First-principles data

Calculations on the WS<sub>2</sub> monolayer supported on a polar α-In<sub>2</sub>Se<sub>3</sub>-like Ga<sub>2</sub>S<sub>3</sub> monolayer (2×2 on √3×√3 cells, rotated by 30°, the polar layer strained to fit, as the polar layer's dipole switches from away from WS2 to toward it) with optB86b-vdW (remark: not checked against measurements) yield a (E<sub>final</sub> − E<sub>initial</sub>)/A of 0.65 meV Å⁻², a change in the vacuum electrostatic potential offset V<sub>top</sub> − V<sub>bottom</sub> of 2.678 V, a change in valence band offset (WS<sub>2</sub> VBM minus polar-layer VBM) of -1.305 eV, a shift in CB offset, WS<sub>2</sub> edge minus polar-layer edge of -1.292 eV and an atom-averaged electrostatic potential shift, WS<sub>2</sub> minus polar layer of 1.295 V.
Calculations on monolayer BN on a polar monolayer of α-In2Se3-type Ga2Se3 (√7×√7 on √3×√3 cells, rotated by 11°, the polar layer strained to fit, as the polar layer's dipole switches from away from BN to toward it) with r2SCAN+rVV10 (remark: not checked against measurements) yield a (E<sub>final</sub> − E<sub>initial</sub>)/A of 0.47 meV Å⁻², a change in the vacuum electrostatic potential offset V<sub>top</sub> − V<sub>bottom</sub> of 2.458 V and an atom-averaged electrostatic potential shift, BN minus polar layer of 1.204 V.